First-principles data

crystal, symmetry, functional, result
tetragonal LiTlS, #129, GGA-PBEsol, crystallographic density Dx 6.40 g/cm³; energy relative to the most stable decomposition products 36 meV/atom
monoclinic LuScBr4Cl2, #12, r2SCAN+rVV10, crystallographic density Dx 4.27 g/cm³; energy relative to the most stable decomposition products 32 meV/atom; cohesive energy per atom 4.33 eV/atom